Calculated properties

Crystal	System	Theory	Remark	Result
a-HfO2 with F coverage of 6.7 nm⁻²	surface Hf atom (bonded to 5 O and F, and to O of the adsorbate; 3.3 Å below the adsorbate-free surface's top heavy atom) beside intact adsorbed acetylacetone (enol), coverage 0.84 per nm²	PBEsol ΔSCF on r2SCAN+rVV10 geometries	its lab check passed, but had no case like this; one small patch, and a learned potential made the glass; the surface is metastable, as it has a lower form; its calibration, in a metal, may not carry over; less sure for a transition metal in a compound	BE(Hf 4f7/2) relative to E_vac of the surface prior to adsorption (single-line experimental calibration) 22.19 eV
OSiMe3- and OH-terminated amorphous SiO2 (2.1 and 2.1 per nm², respectively)	Hf atom (bonded to 4 Br, and to 2 O of the surface) of intact adsorbed HfBr4, coverage 0.69 per nm²	HSE06 ΔSCF on r2SCAN+rVV10 geometries	its lab check passed, but had no case like this; one small patch, and a learned potential made the glass; the surface is metastable, as it has a lower form; its calibration, in a metal, may not carry over; less sure for a transition metal in a compound	BE(Hf 4f7/2) relative to E_vac of the surface prior to adsorption (single-line experimental calibration) 22.00 eV
bare Pnma-NiSi(010) (shortest cell edge along b)	Hf atom (bonded to 4 N) of intact adsorbed Hf(NEtMe)4, coverage 0.44 per nm²	RPBE ΔSCF on r2SCAN+rVV10 geometries	its lab check passed, but had no case like this; the thin slab distorts; the surface is metastable, as it has a lower form; its calibration, in a metal, may not carry over; less sure for a transition metal in a compound	binding energy of the Hf 4f7/2 photoemission line (zero at the Fermi level, calibrated using one measured line) 16.23 eV